DFT results

Formula  Space group  System  Method  Remark  WF [eV]
ZrTiSe$_2$Te$_2$  P2/m, monoclinic  isolated sheet, 1 layer  r²SCAN+D3(BJ)  -  5.1
MnSeTe  P3m1, trigonal  isolated sheet, 2 layers  rVV10  doubtful  4.7
L10 VRh  -  (101) surface, 8.7 Å film  rev-vdW-DF2  -  5.0
Hf$_3$In$_4$  P4/mbm, tetragonal  (110) surface, 14.3 Å film  HSE12  -  4.1